Simulation summary

| crystal | space group | system | functional | E_surf [J/m^2] |
|---|---|---|---|---|
| Tl4SeCl2 | No. 122 | (112) surface | r2SCAN+rVV10 | 0.28 |
| Mn4GeP | Pnma | (010) surface | r²SCAN | 1.54 |